Calculated properties

Q: What does RPBE give for Mo-segregated Ru(0001)/wz-AlN(000-1) coincidence interface, N-terminated (Γ = 1/0.76 atoms/nm², 4:3 interface supercell, twisted by 30°, AlN lattice strained 0.5% and 0.5%) (remark: not checked against measurements; an idealized interface, with no sites tried inside the AlN)?
A: The minimum segregation energy over all sites, relative to a substitutional site in bulk Ru (negative if bound) is -0.54 eV.

Q: What does rev-vdW-DF2 give for the elementary step cyclo[C(CH<sub>2</sub>CH<sub>3</sub>)(SiI<sub>3</sub>)CHCHCHCH]* → cyclo[C(CH<sub>2</sub>CH<sub>3</sub>)(SiI<sub>2</sub>)CHCHCHCH]* + I* on NiSi(010) with mixed Ni/Si termination (lattice setting b < a < c) (remark: not checked against measurements)?
A: The energy change of the surface reaction, each species adsorbed on its own is -2.00 eV.

Q: What does r2SCAN meta-GGA give for vanadium (V, which isn't a vacancy) on Ti's site in rutile TiO2 (P42/mnm) (charge +1) (remark: such values missed their lab check)?
A: The initial-state O 1s core-level binding-energy shift relative to the perfect crystal, averaged over 2 atoms 3.5 Å from the defect center is 0.00 eV, the O 1s initial-state CLS (binding-energy scale, perfect-crystal reference) of one atom at a distance of 4.1 Å from the defect centre is -0.07 eV and the initial-state O 1s core-level binding-energy shift relative to the perfect crystal, averaged over 2 atoms 5.3 Å from the defect center is 0.09 eV.

Q: What does ωB97M-V//ωB97X-D3(BJ) give for the gas-phase oxygen transfer CoCl2 + N2O → CoOCl2 + N2 (remark: this method missed its lab check on activation energies; a far lower saddle may exist)?
A: The enthalpic barrier on the quartet potential energy surface at 298 K with respect to infinitely separated reactants is 148.9 kJ mol⁻¹.

Task: estimate the rev-vdW-DF2 result for a bilayer of H-MoSTe (Te-Mo-S from the bottom) on H-MoSTe (S-Mo-Te from the bottom) in AbA CbC stacking (registry given bottom first, anions in caps) (remark: not checked against measurements).
Answer: interlayer shear phonon frequency with the layers treated as rigid 6.0 cm-1 and layer-breathing mode (LBM) frequency for rigid layers 25.7 cm-1

Task: estimate the one-shot HSE06 on r2SCAN+rVV10 orbitals and geometries result for a free-standing (101)-oriented anatase TiO<sub>2</sub> film (I41/amd, 6 cation layers thick) (2 × 1 lateral supercell, no passivation, Sm_Ti ×2 and V_O ×1 per 39 Å² cell, dopants in the mid-slab layers) (remark: not checked against measurements; one-shot gaps come out too wide in this compound; the k-mesh can miss a band edge; 4f levels left out).
Answer: electron affinity (EA) at the higher-vacuum-level face 4.15 eV, E<sub>vac</sub> − E<sub>CBM</sub> on the side where the vacuum level is lower 3.82 eV and calculated energy band gap (counting any surface states) 4.25 eV

Task: estimate the RPBE//rev-vdW-DF2 result for adsorbed Si<sub>2</sub>Cl<sub>6</sub> on the Si-terminated tetragonal-phase MoSi<sub>2</sub>(112) slab with a preadsorbed (CH<sub>3</sub>)<sub>3</sub>CN coverage of 2.4 nm⁻² (A = 1.65 nm²) (remark: the same calculation in rev-vdW-DF2 missed its lab check on clean surfaces; the clean surface's cell may differ in width).
Answer: change in adsorption energy relative to the clean surface (positive = weaker binding) 0.00 eV

Q: What does rev-vdW-DF2 give for an ordered monolayer of the carboxylic acid C7HF5O2 (R-COOH → RCOO* + ½ H2, R = pentafluorophenyl) on pristine (111) facet of Ag (packing density 3.47 molecules/nm², 2 per supercell) (remark: this kind of calculation missed its lab check)?
A: The monolayer thickness d between the uppermost atoms of the uncoated substrate and of the molecules, neglecting H is 7.1 Å.

Task: estimate the r2SCAN meta-GGA result for an O atom (bonded to 1 Ga and 2 Zn; to 1 Ga and 3 Zn without the defect; 2.84 Å from the defect) at interstitial H (charge +1; as a hydroxyl; nearest metals Zn at 2.3 Å, Zn at 2.6 Å, In at 2.7 Å, Ga at 2.7 Å and Zn at 2.7 Å) in amorphous InGaZnO<sub>4</sub> quenched at 270 K/ps (remark: not checked against measurements; a learned potential made the glass; without the cell's charged background, about 0.2 eV higher per unit of positive charge; with the core hole its sign may differ).
Answer: ΔE<sub>B</sub>(O 1s, initial state) with respect to the pristine-film O average -0.78 eV and initial-state chemical shift of the O 1s XPS binding energy from the same atom's defect-free value -0.10 eV

Task: estimate the r2SCAN ΔSCF result for the nearest metal to an H on metal at an O vacancy holding one H (charge -1; with two electrons trapped on metals) in a-In-Ga-O (cation ratio In:Ga = 1:2) (remark: not checked against measurements; a learned potential made the glass; some sites may ionize in a larger cell; some sites aren't minima in HSE06; some sites include a lasting rearrangement of the glass; most sites are probably less stable than at charge +1).
Answer: 1σ of the Ga 2p CLS (N = 21 sites with Ga as that atom) 0.24 eV

Task: estimate the r2SCAN with HSE06 band edges result for an interstitial zinc atom in luzonite-type Ga<sub>0.75</sub>Al<sub>0.25</sub>As (chemically ordered alloy) (remark: a lower state may be missing; such peaks were too low in GaN).
Answer: emission peak energy for radiative hole capture in charge state +1 0.81 eV

Q: What does r2SCAN meta-GGA give for Al-doped tetragonal (P42/nmc) Hf<sub>0.75</sub>Zr<sub>0.25</sub>O<sub>2</sub> with Al on 6.25% of cation sites and compensating vacancies on 1.56% of O sites (zero external stress, random alloy modelled by one Hf<sub>23</sub>Zr<sub>7</sub>Al<sub>2</sub>O<sub>63</sub> SQS) (remark: not checked against measurements; the tetragonal cell is distorted, and is tetragonal only on average; the cell is held, and may deform if free)?
A: The ⟨ε<sub>∞</sub>⟩ is 4.68.

Task: estimate the HSE06 hybrid DFT result for antisite nitrogen on the boron sublattice in h-BN (P6<sub>3</sub>/mmc) (at the measured lattice, charge +1, spin 1/2, about D3h symmetry, nucleus: B with 3 N at 1.42 to 1.48 Å, 2.5 Å from the atom with the most spin, mean of 6 alike) (remark: in a test radical the isotropic part was over 25% off the all-electron value).
Answer: isotropic ¹¹B hyperfine coupling constant -3.62 MHz and A<sub>dip</sub>(¹¹B) (A∥ = A<sub>iso</sub> + 2A_dip) 0.80 MHz

Task: estimate the binary-encounter-Bethe (BEB) theory on G0W0 levels//ωB97X-D3(BJ) result for gaseous Mo(CO)6 (name: hexacarbonylmolybdenum) (remark: not checked against measurements).
Answer: total electron-impact ionization cross section at the peak 23.6 Å² and electron kinetic energy at the ionisation cross-section peak (E<sub>peak</sub>) 88 eV

Task: estimate the ωB97M-V//ωB97X-D3(BJ) result for the gas-phase protolysis Ta((CH3)3CN)(N(CH3)2)3 + (CH3)3CNH2 → Ta((CH3)3CNH)((CH3)3CN)(N(CH3)2)2 + HN(CH3)2.
Answer: Eckart κ(T) for the highest transition state at T = 100 °C 2.8, Eckart κ(T) for the highest transition state at T = 200 °C 2, Eckart κ(T) for the highest transition state at T = 300 °C 1.7 and Eckart κ(T) for the highest transition state at T = 400 °C 1.5

Q: What does rev-vdW-DF2 give for freestanding 1T-ZrS<sub>2</sub> monolayer with one In adatom?
A: The charge state with the lowest formation energy at midgap E<sub>F</sub> is 1 e.